{"formula": "HfSiO4", "sg": "#141", "case": "nearest-neighbor Si_{Hf}–Si_{Hf} pair, charge +2, spin 1, about C1 symmetry, nucleus: Si with 4 O at 1.60 to 1.68 Å, part of the defect, 3.99 Å from the atom with the most spin", "xc": "r2SCAN on HSE06 geometries", "atomic spin population (Voronoi partitioning) [electrons]": 0.000}
{"formula": "4H-SiC", "case": "nearest-neighbor Mg_{Si}–F_{C} pair, 4H polytype, charge 0, spin 1/2, on the hexagonal site of C and the quasi-cubic site of Si, about C1 symmetry, nucleus: F with 2 Si at 1.80 to 2.03 Å and 1 Mg at 2.06 Å, part of the defect, 2.62 Å from the atom with the most spin", "xc": "PBEsol on HSE06 geometries", "remark": "this charge is never the stable one", "atomic spin population (Voronoi partitioning) [electrons]": 0.104}
{"formula": "AlN", "case": "nearest-neighbor H_{i}–Y_{Al} pair, charge 0, spin 1/2, about Cs symmetry, nucleus: Y with 1 H at 2.15 Å and 5 N at 2.16 to 2.90 Å, part of the defect, 2.15 Å from the atom with the most spin", "xc": "r2SCAN on HSE06 geometries", "remark": "this charge is never the stable one", "atomic spin population (Voronoi partitioning) [electrons]": 0.018}
{"formula": "ferroelectric orthorhombic HfO2", "case": "nearest-neighbor V_{O}–F_{O} pair, charge 0, spin 1/2, on the O site with 3 Hf at a mean 2.10 Å and the O site with 4 Hf at a mean 2.18 Å, about C1 symmetry, nucleus: Hf with 6 O at 2.09 to 2.23 Å, 3.33 Å from the atom with the most spin", "xc": "DFT-HSE06", "remark": "the electron may be partly the host's own", "atomic spin population (Voronoi partitioning) [electrons]": 0.154, "local p-channel spin population (PAW-sphere projection) [electrons]": 0.002, "integrated d spin density inside the atomic PAW sphere [electrons]": 0.100}
{"formula": "InP", "case": "nearest-neighbor V_{In}–S_{P} pair, charge 0, spin 1, about Cs symmetry, nucleus: P with 3 In at 2.55 to 2.56 Å, with the most spin, mean of 2 alike", "xc": "DFT-HSE06", "remark": "the ground state is unsure", "atomic spin population (Voronoi partitioning) [electrons]": 0.769, "l = 0 projected spin population in the atom's PAW sphere [electrons]": 0.019, "local p-channel spin population (PAW-sphere projection) [electrons]": 0.378, "integrated d spin density inside the atomic PAW sphere [electrons]": -0.001}
{"formula": "Si", "case": "nearest-neighbor Cr_{i}–In_{Si} pair, charge 0, spin 5/2, about C3v symmetry, nucleus: Cr with 9 Si at 2.50 to 2.81 Å and 1 In at 2.64 Å, part of the defect and with the most spin", "xc": "DD-PBE0 on HSE06 geometries", "atomic spin population (Voronoi partitioning) [electrons]": 3.726}
{"formula": "GaP", "case": "Pt_{Ga}, charge -2, spin 1/2, about Cs symmetry, nucleus: P with 4 Ga at 2.35 to 2.38 Å, 5.87 Å from the atom with the most spin, mean of 4 alike", "xc": "DD-PBE0 on HSE06 geometries", "atomic spin population (Voronoi partitioning) [electrons]": 0.023}
{"formula": "C", "sg": "Fd-3m", "case": "Be on C's site next to Mg on C's site, charge +1, spin 1/2, about Cs symmetry, nucleus: C with 4 C at 1.53 to 1.55 Å, 2.37 Å from the atom with the most spin, mean of 2 alike", "xc": "r2SCAN on HSE06 geometries", "atomic spin population (Voronoi partitioning) [electrons]": 0.031}